Calculated properties

## Na2SO3 in No. 147
optB86b-vdW results
enthalpy of formation: -1.79 eV/atom
observed: formation enthalpy -1100.8 kJ/mol (298 K)